Computed values

According to ωB97M-V/SMD//B3LYP-D4 with no outer waters, [Co(C10H8N2)(H2O)4]²⁺ dissolved in water (octahedral, quartet, ligand bound by 2 ring N; ligand, in any protonation state: 2,2′-bipyridine) has a Wiberg bond index between Co and the ring N of the ligand of 0.21, a smallest Co–O(water) Wiberg bond index (WBI) of 0.14 and a maximum cobalt–water bond order (Wiberg) of 0.15.